| Compound | Case | Theory | Remark | Result |
|---|---|---|---|---|
| amorphous SiO2 with 4.1 OH/nm² | reaction O-H* + O-SnCl3* → (O)2SnCl2* + HCl (later ligand exchange; following O-H* + SnCl4 → O-SnCl3* + HCl; the grafted Sn is bonded to one O and one OH of the surface), in-plane supercell area 1.45 nm² | transition-state theory on RPBE//r2SCAN+rVV10 | r2SCAN+rVV10 missed its lab check on barriers; one patch of a glass that a learned potential made | log10 of the rate constant of crossing the barrier in s⁻¹ (100 °C) 0.9; log10 of the rate constant of crossing the barrier in s⁻¹ (200 °C) 3.3; log10 of the rate constant of crossing the barrier in s⁻¹ (300 °C) 4.8; log10 of the rate constant of crossing the barrier in s⁻¹ (400 °C) 5.9 |
| clean Ge(111)-(2×2) adatom reconstruction | reaction PH2C(CH3)3(g) → PHC(CH3)3* + H* (dissociative adsorption; PHC(CH3)3 goes to the Ge rest atom and H to the Ge adatom) at an adatom and the nearest rest atom (bare Ge and bare Ge), in-plane supercell area 1.66 nm² | transition-state theory on HSE06-D3(BJ)//r2SCAN+rVV10 | r2SCAN+rVV10 missed its lab check on barriers | log10 of the rate constant of crossing the barrier in s⁻¹ (from the adsorbed state, 300 °C) 8.5; log10 of the rate constant of crossing the barrier in s⁻¹ (from the adsorbed state, 400 °C) 9.2; log10 of the rate constant of crossing the barrier in s⁻¹ (from the adsorbed state, 500 °C) 9.7 |
| bare Si0.75Ge0.25(001)-2×1 surface, epitaxially strained to silicon (−1.0%) | reaction Sn (adatom) + Si (top layer) → Sn (top layer) + Si (adatom) (an adatom's exchange into the top layer), in-plane supercell area 2.36 nm² | transition-state theory on rev-vdW-DF2//r2SCAN+rVV10 | not checked against measurements; a spin crossing wasn't calculated; its electronic state is in doubt; one random arrangement of the alloy; this method's largest rise lies between other states | log10 of the rate constant of crossing the barrier in s⁻¹ (400 °C) 3.0; log10 of the rate constant of crossing the barrier in s⁻¹ (600 °C) 5.3; log10 of the rate constant of crossing the barrier in s⁻¹ (800 °C) 6.7; log10 of the rate constant of crossing the barrier in s⁻¹ (1000 °C) 7.6 |
| ScF3(100), fivefold site | ligand transfer F* + TiCl4 → Cl* + TiFCl3, which hands Cl to a top Sc atom (originally bonded to 5 F), 1.62 nm² slab cell | transition-state theory on ωB97M-V//r2SCAN+rVV10 | r2SCAN+rVV10 missed its lab check on barriers; a higher saddle may lie on the way; a lower path may exist; the products lie above the transition state | log10 of the rate constant of crossing the barrier in s⁻¹ (from the adsorbed state, 150 °C) 4.0; log10 of the rate constant of crossing the barrier in s⁻¹ (from the adsorbed state, 250 °C) 5.9; log10 of the rate constant of crossing the barrier in s⁻¹ (from the adsorbed state, 350 °C) 7.1 |
| GaN (0001) face bearing NH3 on one in four first-layer Ga atoms and NH2 on all the others | etch step *Ga + *NH2 + HF(g) + H2O(g) → *Ga-F + H2O(g) + NH3(g) (HF turning NH2 into NH3, with H2O as the proton's relay), 1.05 nm² slab cell | transition-state theory on r2SCAN+rVV10 | not checked against measurements; the polar slab has an unscreened field | log10 of the rate constant of crossing the barrier in s⁻¹ (from an intermediate, 25 °C) -10.5; log10 of the rate constant of crossing the barrier in s⁻¹ (from an intermediate, 250 °C) -0.2; log10 of the rate constant of crossing the barrier in s⁻¹ (from an intermediate, 600 °C) 5.3 |
| bare wz-ZnO(10-10) | ligand transfer O* + GeF4 → O-GeF3* + F*, which hands F to a top Zn atom (originally bonded to 3 O), 1.34 nm² slab cell | transition-state theory on ωB97M-V//r2SCAN+rVV10 | not checked against measurements; a higher saddle may lie on the way; the saddle covers only a later part of the step | log10 of the rate constant of crossing the barrier in s⁻¹ (from the adsorbed state, 150 °C) 3.5; log10 of the rate constant of crossing the barrier in s⁻¹ (from the adsorbed state, 250 °C) 5.1; log10 of the rate constant of crossing the barrier in s⁻¹ (from the adsorbed state, 350 °C) 6.2 |
| Si(110) terminated with one H per outermost Si atom | etch step (*Si)(*SiH)2SiI + I(g) → (*SiH)2SiI2 + *Si• (I• breaking the Si-Si back bond), 1.25 nm² slab cell | transition-state theory on HSE06-D3(BJ)//r2SCAN+rVV10 with a ωB97M-V cluster correction | r2SCAN+rVV10 missed its lab check on barriers; semilocal DFT tends to lower or remove radicals' barriers | log10 of the rate constant of crossing the barrier in s⁻¹ (from the adsorbed state, 25 °C) -2.4; log10 of the rate constant of crossing the barrier in s⁻¹ (from the adsorbed state, 250 °C) 4.2; log10 of the rate constant of crossing the barrier in s⁻¹ (from the adsorbed state, 600 °C) 7.7 |
| Ni(111) with 1.2 Br/nm² on the terrace | etch step *NiBr + *Br → NiBr2(g) (the Ni is an adatom, and takes Br from the terrace), 0.83 nm² slab cell | transition-state theory on r2SCAN+rVV10 | not checked against measurements; a higher saddle may lie on the way; the products lie above the transition state | log10 of the rate constant of crossing the barrier in s⁻¹ (25 °C) 11.0; log10 of the rate constant of crossing the barrier in s⁻¹ (250 °C) 11.7; log10 of the rate constant of crossing the barrier in s⁻¹ (600 °C) 12.0 |
| otherwise H-terminated 3C-SiC(001)-(2×1) surface | reaction PH2* → PH* + H* (decomposition of an adsorbed fragment; the group's H moves to a surface Si atom that is bonded to its site) at the two atoms of one dimer (Si-PH2 and bare Si), in-plane supercell area 1.52 nm² | transition-state theory on ωB97M-V//r2SCAN+rVV10 | r2SCAN+rVV10 missed its lab check on barriers; the reference surface relaxed to a lower form | log10 of the rate constant of crossing the barrier in s⁻¹ (1100 °C) 8.8; log10 of the rate constant of crossing the barrier in s⁻¹ (1350 °C) 9.5; log10 of the rate constant of crossing the barrier in s⁻¹ (1600 °C) 10.0 |
| Ta(110) with 0.8 Cl/nm² on the terrace | etch step *TaO + *Cl → TaOCl(g) (the Ta is an adatom, and takes Cl from the terrace), 1.23 nm² slab cell | transition-state theory on rev-vdW-DF2//r2SCAN+rVV10 | not checked against measurements; the products lie above the transition state | log10 of the rate constant of crossing the barrier in s⁻¹ (from the start of the path, 25 °C) 6.8; log10 of the rate constant of crossing the barrier in s⁻¹ (from the start of the path, 250 °C) 9.3; log10 of the rate constant of crossing the barrier in s⁻¹ (from the start of the path, 600 °C) 10.7 |
| fluorinated α-Al2O3(0001) with 15.3×10¹⁴ F/cm² | ligand transfer F* + In(CH3)3 → CH3* + InF(CH3)2, which hands CH3 to a top Al atom (originally bonded to 3 O and 3 F), 1.37 nm² slab cell | transition-state theory on rev-vdW-DF2//r2SCAN+rVV10 | r2SCAN+rVV10 missed its lab check on barriers; the products lie above the transition state | log10 of the rate constant of crossing the barrier in s⁻¹ (from the adsorbed state, 150 °C) -3.9; log10 of the rate constant of crossing the barrier in s⁻¹ (from the adsorbed state, 250 °C) -0.8; log10 of the rate constant of crossing the barrier in s⁻¹ (from the adsorbed state, 350 °C) 1.3 |
| bare AlSb(110) surface | reaction GaCl3(g) → GaCl2* + Cl* (dissociative adsorption; GaCl2 goes to the Sb atom and Cl to the Al atom) at two bonded surface atoms (bare Al and bare Sb), in-plane supercell area 1.61 nm² | transition-state theory on rev-vdW-DF2//r2SCAN+rVV10 | r2SCAN+rVV10 missed its lab check on barriers; the saddle may be that of another motion | log10 of the rate constant of crossing the barrier in s⁻¹ (from the adsorbed state, 400 °C) 9.5; log10 of the rate constant of crossing the barrier in s⁻¹ (from the adsorbed state, 550 °C) 10.2; log10 of the rate constant of crossing the barrier in s⁻¹ (from the adsorbed state, 700 °C) 10.7 |